Calculated properties

crystal	space group	case	theory	remark	[ρ(B) − ρ(0)]/ρ(0) (orbital, B ⊥ J, mean of three axes, Bλ = 100 T nm) [%]	[ρ(B) − ρ(0)]/ρ(0) (orbital, B ⊥ J, mean of three axes, Bλ = 1000 T nm) [%]	longitudinal orbital magnetoresistance Δρ/ρ at Bℓ = 100 T nm, averaged over three axes [%]	longitudinal orbital magnetoresistance Δρ/ρ at Bℓ = 1000 T nm, averaged over three axes [%]
LiRhGa₂	Fm3̄m	at the r2SCAN equilibrium geometry	LAK + Boltzmann transport with a constant mean free path	not checked against measurements	0.38	14	0.24	9.9
K4P3	Cmcm	r2SCAN structure, axes a < b < c	LAK + Boltzmann transport with a constant mean free path	not checked against measurements; without dispersion, so weakly bound layers or chains may lie too far apart	0.40	31	0.15	7.6
ZrPdSb	Pnma	r2SCAN-relaxed structure, b < a < c	HSE06 + Boltzmann transport with a constant mean free path	not checked against measurements	3.1	69	1.7	34
BaAu₂Sn₂	P4/nmm	at the r2SCAN equilibrium geometry	r²SCAN + Boltzmann transport with a constant mean free path	not checked against measurements	3.3	66	1.5	19
C40 VSi2	P6222	r2SCAN structure	HSE06 + Boltzmann transport with a constant mean free path	not checked against measurements	0.47	24	0.35	16
Sc₃Ni₂Si₃	Cmcm	r²SCAN geometry, a < b < c setting	PBEsol + Boltzmann transport with a constant mean free path	not checked against measurements	1.0	27	0.25	5.2
LuIrSn	P-62m	r2SCAN structure	PBEsol + Boltzmann transport with a constant mean free path	not checked against measurements	1.5	34	0.71	14
NbRh	P4/mmm	at the r2SCAN equilibrium geometry	LAK + Boltzmann transport with a constant mean free path	not checked against measurements; the lattice has imaginary phonons at 295 K in one or more functionals	0.39	13	0.15	5.5
Nb₃S₄	P6₃/m	at the r2SCAN equilibrium geometry	r²SCAN + Boltzmann transport with a constant mean free path	not checked against measurements	2.1	73	1.1	29
CaHgSn	P63mc	r2SCAN structure	PBEsol + Boltzmann transport with a constant mean free path	not checked against measurements	4.8	140	1.6	18
LaAg2Si2	I4/mmm	r2SCAN structure	PBEsol + Boltzmann transport with a constant mean free path	not checked against measurements	0.85	23	0.68	19
MoRhP	Pnma	r2SCAN-relaxed structure, b < a < c	PBEsol + Boltzmann transport with a constant mean free path	not checked against measurements	2.0	62	0.81	20
ScRhGe	P6̄2m	at the r2SCAN equilibrium geometry	PBEsol + Boltzmann transport with a constant mean free path	not checked against measurements	2.9	79	1.7	30
YHg₃	P6₃/mmc	at the r2SCAN equilibrium geometry	LAK + Boltzmann transport with a constant mean free path	not checked against measurements	2.4	63	1.1	20
Sc3GaC	Pm-3m	r2SCAN structure	HSE06 + Boltzmann transport with a constant mean free path	not checked against measurements; its Fermi surface is small, so slight doping could change this greatly	5.4	220	1.2	11
ZrBi₂	Pnnm	r2SCAN-relaxed structure, c < a < b	r²SCAN+SOC + Boltzmann transport with a constant mean free path	not checked against measurements; without dispersion, so weakly bound layers or chains may lie too far apart	3.3	93	0.81	8.3